Crystal, Case, Functional, Remark, Result
gaseous SnEt, name: ethyltin, ωB97X-D3(BJ), -, Sn partial atomic charge (Hirshfeld) 0.18 e; Hirshfeld fragment charge of C2H5 -0.18 e; Hirshfeld ρs(Sn) 0.92; spin population (Hirshfeld) of the ethyl fragment 0.08
first transition state in the aqueous oxidation of the Si-Ge bond of Si(SiH3)2(OH)-GeH3 (a cluster model of SiGe) by HO2⁻, "3 further explicit waters, etchant at 1 mol/L, multistep oxidation; at this point: Si-O forms", B3LYP-D4/C-PCM, -, interatomic distance r(Si-Ge) for the bond to the departing group 2.435 Å; imaginary-mode frequency νi (magnitude) 90 cm^-1; incipient Si–O bond length 2.358 Å; angle θ between the incipient bond and the bond to the leaving group (LG) 176 deg
"NiAl(110), terrace coverage 4.3 Cl/nm²", "etch step *AlCl + *Cl → AlCl2(g) (the Al is an adatom, and takes Cl from the terrace), surface area of 0.92 nm² per cell", r2SCAN+rVV10, not checked against measurements; the open-shell product is less sure, reaction energy including product desorption 3.00 eV; desorption energy of the volatile product 3.38 eV
C dangling bond (backed by three Si) near the interface of nitrided SiO2 on 4H-SiC(11-20), "0.8 Å into the 4H-SiC from interface 2, Fermi level at the VBM of 4H-SiC, against H2 molecules", r2SCAN, one site in one model; not checked against measurements, formation energy relative to the H-passivated site (q = 0) 2.08 eV; formation energy relative to the H-passivated site (q = -1) 3.42 eV
the gas-phase dissociation InCl2(NHtBu) → InCl2 + NHtBu, -, PBE0-D3(BJ)//ωB97X-D3(BJ), not checked against measurements, dissociation energy at 0 K 2.58 eV
fluorinated monoclinic HfO2(-111) with a surface F density of 18.3 × 10¹⁴ cm⁻², "surface Hf atom (bonded to 3 O and 3 F, and to N of the adsorbate; 2.2 Å below the adsorbate-free surface's top heavy atom) beside intact adsorbed aniline, surface coverage 0.76 nm⁻²", PBEsol ΔSCF on r2SCAN+rVV10 geometries, "its lab check passed, but had no case like this; the surface is metastable, as it has a lower form; its calibration, in a metal, may not carry over; a bond of the surface opens; less sure, as electrons probably drifted into a level that the hole pulls down; less sure for a transition metal in a compound", "EB(Hf 4f7/2) (adsorbate-free surface E_vac = 0, calibrated to one experimental line) 23.89 eV"
stack of amorphous SiO2 on monolayer MoS2, interface number 1, r2SCAN+rVV10, one small model of the interface; the same calculation in HSE06 missed its lab check, valence band offset (VBM of monolayer MoS2 less that of amorphous SiO2) 2.07 eV; conduction band offset (CBM of amorphous SiO2 less that of monolayer MoS2) 2.45 eV
clean Si(001)-2×1, "reaction AsH3(g) → AsH2* + H* (dissociative adsorption) at neighbouring atoms of two dimers in one row (bare Si and bare Si), 2.36 nm² cell", r2SCAN+rVV10, "not checked against measurements; a state with two lone dangling bonds may have a lower, spin-polarized form", reaction energy relative to the separated reactants -2.40 eV